Computed values

We ran r2SCAN meta-GGA on ordered ZnTe<sub>0.5</sub>Se<sub>0.5</sub> [No. 160] and found that its calculated density is 5.46 g/cm^3, its ΔE vs. competing phases is 31 meV/atom and its cohesive energy of the solid is 2.61 eV atom⁻¹.

We ran r2SCAN meta-GGA on NbFeGe [No. 46] (spin-paired calculation) and found that its calculated density is 8.75 g/cm^3, its cohesive energy of the solid is 5.16 eV atom⁻¹ and its density of states at the Fermi level is 0.694 per eV per atom.

When RbScS<sub>2</sub> [No. 166] is calculated with r2SCAN meta-GGA, the calculated density is 3.32 g/cm^3, the ΔE vs. competing phases is -44 meV/atom and the cohesive energy of the solid is 4.67 eV atom⁻¹.

We ran r2SCAN+rVV10 on Tl<sub>4</sub>SI<sub>2</sub> [No. 55] and found that its calculated density is 7.12 g/cm^3, its ΔE vs. competing phases is 65 meV/atom and its cohesive energy of the solid is 2.74 eV atom⁻¹.

When LiSc<sub>2</sub>O<sub>3</sub> [No. 65] is calculated with r2SCAN meta-GGA, the calculated density is 3.94 g/cm^3, the ΔE vs. competing phases is 26 meV/atom, the cohesive energy of the solid is 6.24 eV atom⁻¹ and the density of states at the Fermi level is 0.21 per eV per atom.

When C<sub>4</sub>H<sub>2</sub>O<sub>2</sub>SCl<sub>2</sub> [No. 15] is calculated with r2SCAN+D4, the calculated density is 1.86 g/cm^3.

We ran r2SCAN meta-GGA on CuCrSnTe<sub>4</sub> [No. 74] and found that its calculated density is 6.35 g/cm^3, its ΔE vs. competing phases is 25 meV/atom, its cohesive energy of the solid is 3.09 eV atom⁻¹ and its density of states at the Fermi level is 0.22 per eV per atom.

When ordered InTe<sub>0.5</sub>Se<sub>0.5</sub> [No. 187] is calculated with r2SCAN+rVV10, the calculated density is 5.58 g/cm^3, the ΔE vs. competing phases is 19 meV/atom and the cohesive energy of the solid is 3.15 eV atom⁻¹.